Calculated properties

Formula	Case	Functional	Remark	Result
gaseous AsEt2⁺	singlet, cation of: diethylarsenic	ωB97X-D3(BJ)	-	As partial atomic charge (Hirshfeld) 0.51 e; least positive Hirshfeld charge on one ethyl ligand 0.14 e; most positive Hirshfeld charge on one ethyl ligand 0.34 e
gaseous AsO2⁻	singlet, anion of: arsenic dioxide	ωB97X-D3(BJ)	-	As partial atomic charge (Hirshfeld) 0.10 e; Hirshfeld net atomic charge on each oxygen -0.55 e
gaseous AsH2(NHMe)⁺	doublet, cation of: (methylamino)arsine	ωB97X-D3(BJ)	-	As partial atomic charge (Hirshfeld) 0.47 e; net Hirshfeld charge on each monatomic H ligand of the central As 0.06 e; Hirshfeld charge on the methylamido ligand 0.41 e; As Hirshfeld spin population 0.29; Hirshfeld ρ_s per terminal H at the central As 0.05; Hirshfeld spin population on the methylamido ligand 0.62
gaseous AsMe2⁻	singlet, anion of: dimethylarsenic	ωB97X-D3(BJ)	-	As partial atomic charge (Hirshfeld) -0.49 e; sum of Hirshfeld atomic charges within each CH3 ligand -0.25 e
gaseous As(NMe2)⁺	doublet, cation of: (dimethylamido)arsenic	ωB97X-D3(BJ)	-	As partial atomic charge (Hirshfeld) 0.62 e; Hirshfeld charge on the NMe2 ligand 0.38 e; As Hirshfeld spin population 0.96; Hirshfeld spin population of the NMe2 group 0.04
gaseous AsHBr⁻	singlet, anion of: bromohydridoarsenic	ωB97X-D3(BJ)	-	As partial atomic charge (Hirshfeld) -0.52 e; H partial atomic charge (Hirshfeld) -0.09 e; Br partial atomic charge (Hirshfeld) -0.39 e
gaseous AsCl	name: arsenic monochloride	ωB97X-D3(BJ)	-	As partial atomic charge (Hirshfeld) 0.13 e; Cl partial atomic charge (Hirshfeld) -0.13 e; As Hirshfeld spin population 1.78; Cl Hirshfeld spin population 0.22
gaseous AsCl2(SH)	name: dichloro(sulfanyl)arsine	ωB97X-D3(BJ)	-	As partial atomic charge (Hirshfeld) 0.30 e; lowest Hirshfeld partial charge on any Cl atom -0.15 e; maximum Cl partial atomic charge (Hirshfeld) -0.12 e; hydrosulphide ligand charge (Hirshfeld) -0.04 e
gaseous AsH2(NCO)⁻	doublet, anion of: (isocyanato)arsine	ωB97X-D3(BJ)	-	As partial atomic charge (Hirshfeld) -0.12 e; Hirshfeld net atomic charge on each hydrogen -0.05 e; Hirshfeld charge on the isocyanato ligand -0.79 e; As Hirshfeld spin population 0.79; Hirshfeld ρ_s per H atom 0.02; Hirshfeld spin population on the isocyanato ligand 0.17
gaseous AsO2I⁻	doublet, anion of: iododioxoarsenic	ωB97X-D3(BJ)	-	As partial atomic charge (Hirshfeld) 0.29 e; Hirshfeld net atomic charge on each oxygen -0.47 e; I partial atomic charge (Hirshfeld) -0.34 e; As Hirshfeld spin population 0.34; Hirshfeld ρ_s per O atom 0.21; I Hirshfeld spin population 0.23
gaseous As(NMe2)2⁻	singlet, anion of: bis(dimethylamido)arsenic	ωB97X-D3(BJ)	-	As partial atomic charge (Hirshfeld) -0.25 e; Hirshfeld fragment charge of each dimethylamide ligand -0.38 e
gaseous As(OEt)2	name: diethoxoarsenic	ωB97X-D3(BJ)	-	As partial atomic charge (Hirshfeld) 0.29 e; Hirshfeld charge on each ethoxo ligand -0.15 e; As Hirshfeld spin population 0.81; Hirshfeld spin population on each ethoxo ligand 0.09
gaseous AsFBr2⁻	doublet, anion of: dibromofluoroarsine	ωB97X-D3(BJ)	-	As partial atomic charge (Hirshfeld) 0.17 e; F partial atomic charge (Hirshfeld) -0.23 e; Hirshfeld net atomic charge on each bromine -0.47 e; As Hirshfeld spin population 0.81; F Hirshfeld spin population 0.07; Hirshfeld ρ_s per Br atom 0.06
gaseous AsO2F	name: fluorodioxoarsenic	ωB97X-D3(BJ)	-	As partial atomic charge (Hirshfeld) 0.78 e; Hirshfeld net atomic charge on each oxygen -0.32 e; F partial atomic charge (Hirshfeld) -0.14 e
gaseous AsOI2⁺	singlet, rearranged, cation of: diiodooxoarsenic	ωB97X-D3(BJ)	-	As partial atomic charge (Hirshfeld) 0.63 e; O partial atomic charge (Hirshfeld) -0.24 e; Hirshfeld net atomic charge on each iodine 0.30 e
gaseous As(NMe2)⁻	doublet, anion of: (dimethylamido)arsenic	ωB97X-D3(BJ)	-	As partial atomic charge (Hirshfeld) -0.60 e; Hirshfeld charge on the NMe2 ligand -0.40 e; As Hirshfeld spin population 0.83; Hirshfeld spin population of the NMe2 group 0.17
gaseous AsH2(NEtMe)⁻	doublet, anion of: (ethylmethylamino)arsine	ωB97X-D3(BJ)	the ion is at best metastable	As partial atomic charge (Hirshfeld) -0.29 e; net Hirshfeld charge on each monatomic H ligand of the central As -0.06 e; q_Hirshfeld(NEtMe) -0.58 e; As Hirshfeld spin population 0.57; Hirshfeld ρ_s per terminal H at the central As 0.02; Hirshfeld spin population on the NEtMe ligand 0.39
gaseous AsEt2	name: diethylarsenic	ωB97X-D3(BJ)	-	As partial atomic charge (Hirshfeld) 0.10 e; Hirshfeld charge q(Et) of each ethyl ligand -0.05 e; As Hirshfeld spin population 0.86; Hirshfeld spin population on each ethyl ligand 0.07
gaseous As(SiH3)2⁻	singlet, anion of: bis(silyl)arsenic	ωB97X-D3(BJ)	-	As partial atomic charge (Hirshfeld) -0.49 e; Hirshfeld charge on each silyl ligand -0.26 e
gaseous AsOI	name: iodooxoarsenic	ωB97X-D3(BJ)	-	As partial atomic charge (Hirshfeld) 0.44 e; O partial atomic charge (Hirshfeld) -0.34 e; I partial atomic charge (Hirshfeld) -0.10 e
gaseous AsH⁻	doublet, anion of: arsenic monohydride	ωB97X-D3(BJ)	-	As partial atomic charge (Hirshfeld) -0.88 e; H partial atomic charge (Hirshfeld) -0.12 e; As Hirshfeld spin population 0.97; H Hirshfeld spin population 0.03
gaseous AsH2(NH2)	name: aminoarsine	ωB97X-D3(BJ)	-	As partial atomic charge (Hirshfeld) 0.15 e; min. Hirshfeld charge, single terminal H on central As -0.04 e; maximum partial charge (Hirshfeld) of any monatomic H ligand on the central As -0.02 e; sum of Hirshfeld atomic charges in the amido ligand -0.09 e
gaseous As(OH)3	name: trihydroxyarsine	ωB97X-D3(BJ)	-	As partial atomic charge (Hirshfeld) 0.45 e; Hirshfeld charge per hydroxo ligand -0.15 e